Simulation summary

| Crystal | Case | Functional | Remark | Arsenic-75 quadrupolar coupling constant C_Q [MHz] | Nuclear quadrupole coupling asymmetry η |
|---|---|---|---|---|---|
| GaAs | Vac_Ga-As_Ga, charge 0, spin 1/2, about C1 symmetry, nucleus: As with 3 Ga at 2.42 to 2.45 Å, 3.66 Å from the atom with the most spin | HSE06 | probably depends on the cell's size; rough, as it's sensitive to the k-mesh | -41.5 | 0.25 |